DFT results

amorphous In-Ga-Zn oxide (In:Ga:Zn = 10:1:1), O atom (bonded to 4 In; 3.49 Å from the defect) at interstitial H (charge -1; as a hydroxyl; nearest metals In at 2.6 Å, Ga at 2.7 Å, In at 2.7 Å, In at 3.1 Å and Zn at 3.2 Å); LAK on r2SCAN geometries (remark: such values missed their lab check; a learned potential made the glass; metals trap two of the electrons, and in HSE06 such forms are almost never as stable as charge +1; includes a lasting rearrangement of the glass; the sign means little, as η is near 1); C_Q(¹⁷O): -1.58 MHz